Calculated properties

r²SCAN+U predicts that the (001) surface of ZnFeAlO4 in Imma (ending in half a plane of Al2O4 over Zn, from the bulk band edges) has an ionization energy of 8.29 eV.